Calculated properties

Compound, Case, Functional, Remark, QTAIM charge of the attacked Y center [e], QTAIM charge of the leaving O atom [e], q_Bader(attacking H of the molecule) [e], Bader charge on the transferred H atom [e]
non-crystalline Y₂O₃, "reaction Y-O + H2 → Y-H + H-O of one molecule with one Y-O bond, activated complex at one 2.32 Å bond selected for a low-lying TS, attacked Y centre with 6 O ligands, departing O linked to 3 Y at 96° and 131° to that bond", r²SCAN+rVV10, a learned potential made the glass; other bonds change too, 2.17, -1.39, -0.43, 0.33